Computed values

According to transition-state theory on ωB97M-V//r2SCAN+rVV10 with a CCSD(T) cluster correction, the reaction O-H* + Si(OMe)4 → O-Si(OMe)3* + MeOH (first ligand exchange) on amorphous SiO2 with 4.1 OH per nm² (1.45 nm² cell) (remark: r2SCAN+rVV10 missed its lab check on barriers; a higher saddle may lie on the way; one patch of a glass that a learned potential made) has a log₁₀ of the first-order rate constant for reaction from the adsorbed state, in s⁻¹, at 100 °C of -6.1, a log₁₀ of the first-order rate constant for reaction from the adsorbed state, in s⁻¹, at 200 °C of -2.2, a log₁₀ of the first-order rate constant for reaction from the adsorbed state, in s⁻¹, at 300 °C of 0.3 and a log₁₀ of the first-order rate constant for reaction from the adsorbed state, in s⁻¹, at 400 °C of 2.1. At the transition-state theory on r2SCAN+rVV10 level, the reaction SiH2Cl* → SiH* + HCl(g) (elimination from an adsorbed fragment; the group's Cl leaves with one of its own H atoms) at the two atoms of one dimer (Ge-SiH2Cl and Ge-H) on otherwise H-covered Si(001)-2×1 (2.36 nm² cell) (remark: not checked against measurements) shows a log10 k (s⁻¹) for barrier crossing from the initial state of the path, 400 °C of -7.7, a log10 k (s⁻¹) for barrier crossing from the initial state of the path, 600 °C of -2.7, a log10 k (s⁻¹) for barrier crossing from the initial state of the path, 800 °C of 0.4 and a log10 k (s⁻¹) for barrier crossing from the initial state of the path, 1000 °C of 2.5. According to transition-state theory on HSE06-D3(BJ)//r2SCAN+rVV10, the reaction SiH3* + H* → SiH2* + H2(g) (elimination from an adsorbed fragment; the group's H leaves with the other site's H) at two neighbouring rebonded atoms at a step's foot (Si-SiH3 and Si-H) on otherwise H-covered Si(001)-2×1 with rebonded SB steps (4.73 nm² cell) (remark: not checked against measurements) has a common logarithm of the reaction rate constant over the barrier (s⁻¹) at T = 400 °C of -9.4, a common logarithm of the reaction rate constant over the barrier (s⁻¹) at T = 600 °C of -4.4, a common logarithm of the reaction rate constant over the barrier (s⁻¹) at T = 800 °C of -1.2 and a common logarithm of the reaction rate constant over the barrier (s⁻¹) at T = 1000 °C of 1.0. According to transition-state theory on rev-vdW-DF2//r2SCAN+rVV10, the reaction O-H* + O-Hf(NMe2)3* → (O)2Hf(NMe2)2* + HNMe2 (later ligand exchange; following O-H* + Hf(NMe2)4 → O-Hf(NMe2)3* + HNMe2; the grafted Hf is bonded to one O and two OH of the surface) on hydroxylated (0001) surface of hexagonal La₂O₃ with 10.0 OH groups per nm² (periodic surface cell, 1.20 nm²) (remark: r2SCAN+rVV10 missed its lab check on barriers) has a common logarithm of the reaction rate constant over the barrier (s⁻¹) at T = 100 °C of 11.2, a common logarithm of the reaction rate constant over the barrier (s⁻¹) at T = 200 °C of 11.5, a common logarithm of the reaction rate constant over the barrier (s⁻¹) at T = 300 °C of 11.7 and a common logarithm of the reaction rate constant over the barrier (s⁻¹) at T = 400 °C of 11.9. According to transition-state theory on HSE06-D3(BJ)//r2SCAN+rVV10, the reaction Ga(C2H5)3(g) + H* → Ga(C2H5)2* + C2H6(g) (exchange with a surface group; the molecule's C atom bonds to the surface group's H atom, and the rest of the molecule stays on the surface) at a surface N atom on H-covered AlN(000-1) (H on three top atoms in four, 1.00 nm² cell) (remark: not checked against measurements) has a log₁₀ of the first-order rate constant for reaction from the adsorbed state, in s⁻¹, at 1100 °C of 8.8, a log₁₀ of the first-order rate constant for reaction from the adsorbed state, in s⁻¹, at 1350 °C of 9.5 and a log₁₀ of the first-order rate constant for reaction from the adsorbed state, in s⁻¹, at 1600 °C of 10.0. According to transition-state theory on HSE06-D3(BJ)//r2SCAN+rVV10, the etch step (*N)3Si(NH2) + HF(g) + NH3(g) → (*N)3SiF + NH3(g) + NH3(g) (HF replacing NH2, with NH3 as the proton's relay) on β-Si3N4(10-10) with 4.5 NH2 and 4.5 NH per nm² (1.32 nm² cell) (remark: r2SCAN+rVV10 missed its lab check on barriers) has a log10 of the rate constant of crossing the barrier in s⁻¹ (from an intermediate, 25 °C) of -1.4, a log10 of the rate constant of crossing the barrier in s⁻¹ (from an intermediate, 250 °C) of 5.3 and a log10 of the rate constant of crossing the barrier in s⁻¹ (from an intermediate, 600 °C) of 9.0. According to transition-state theory on HSE06-D3(BJ)//r2SCAN+rVV10, the reaction Mg (adatom) + Al (top layer) → Mg (top layer) + Al (adatom) (an adatom's exchange into the top layer) on clean AlAs (110) facet (periodic surface cell, 1.36 nm²) (remark: not checked against measurements; its electronic state is in doubt) has a common logarithm of the reaction rate constant over the barrier (s⁻¹) at T = 400 °C of 0.0, a common logarithm of the reaction rate constant over the barrier (s⁻¹) at T = 550 °C of 2.3 and a common logarithm of the reaction rate constant over the barrier (s⁻¹) at T = 700 °C of 3.9. At the transition-state theory on RPBE//r2SCAN+rVV10 level, the reaction MoO2Cl2 → MoO2Cl* + Cl* (dissociative adsorption) on bare wz-ZnO(10-10) surface (periodic surface cell, 1.34 nm²) (remark: r2SCAN+rVV10 missed its lab check on barriers; a lower path may exist) shows a log₁₀ of the first-order rate constant for reaction from the adsorbed state, in s⁻¹, at 100 °C of 6.6, a log₁₀ of the first-order rate constant for reaction from the adsorbed state, in s⁻¹, at 200 °C of 7.7, a log₁₀ of the first-order rate constant for reaction from the adsorbed state, in s⁻¹, at 300 °C of 8.4 and a log₁₀ of the first-order rate constant for reaction from the adsorbed state, in s⁻¹, at 400 °C of 8.9.